DFT results

| Crystal | Symmetry | System | Theory | Remark | Result |
|---|---|---|---|---|---|
| Mg2Ge3O8 | P4332 | - | HSEsol | - | cell volume per atom 10.6 Å3/atom |
| Sn4GeTe4Se | R3m | - | the study of doping limits (r²SCAN+rVV10, against HSE06's band edges) | - | upper limit of the Fermi level under n-type doping, measured down from the CBM 0.591 eV; p-type Fermi-level pinning energy above the valence-band maximum -0.74 eV |
| Sc2In3 | P4/m | (310) surface plane | DFT-r2SCAN | - | E_surf 1.00 J m-2 |
| FeAu3In20Se32 | C2 | - | DFT-HSE06 | - | theoretical E_gap 0.00 eV |
| MnZnAs | P21/m | - | DFT-r2SCAN | - | theoretical density 6.64 g/cm3; decomposition energy (negative if stable) 61 meV per atom; cohesive energy 2.77 eV per atom; DOS(EF) 0.28 per eV per atom |
| LiSrSb | Pnma | temperature: 300, doping: 20 | r²SCAN's bands with HSE06's correction to the gap (with spin-orbit coupling) | - | theoretical signed energy gap Eg including SOC (negative for overlapping bands) 1.05 eV |
| NaCeMo2O8 | I-4 | - | r²SCAN+U | - | cell volume per atom 13.6 Å3/atom |
| Pr2CdSi2 | P4/mbm | - | DFT-r2SCAN | - | theoretical density 6.18 g/cm3; decomposition energy (negative if stable) -19 meV per atom; DOS(EF) 0.39 per eV per atom |
| TaW8 | I4/mmm | - | DFT-r2SCAN | - | theoretical density 18.91 g/cm3; decomposition energy (negative if stable) 0 meV per atom; cohesive energy 8.02 eV per atom; DOS(EF) 0.35 per eV per atom |
| Li12PtPa3Se16 | C2 | - | DFT-r2SCAN | the magnetic order is undecided | largest site-resolved magnetic moment 0.24 Bohr magnetons; magnetic polarization J 0.02 T; energy by which FM order is favored over the best competing order -6 meV per magnetic atom |
| Bi3SbS6 | P21/m | (10-1) surface plane | r²SCAN+D4 | - | E_surf 0.32 J m-2 |
| DyWO4 | P2/c | - | HSE06+D3 | 4f levels left out | theoretical E_gap 1.48 eV |
| MgHf5N6 | C2/m | - | DFT-r2SCAN | - | theoretical density 12.17 g/cm3; decomposition energy (negative if stable) 22 meV per atom; cohesive energy 7.02 eV per atom; DOS(EF) 0.23 per eV per atom |
| Ba4CaCu2O6(CO3) | Amm2 | - | r²SCAN+U+rVV10 | - | theoretical density 5.40 g/cm3; decomposition energy (negative if stable) 8 meV per atom |
| KInSe2 | I-42d | (102) surface | r²SCAN+rVV10 | - | E_surf 0.46 J m-2 |
| Dy2InGe2 | P4/mbm | - | DFT-r2SCAN | - | heat of formation -0.81 eV per atom |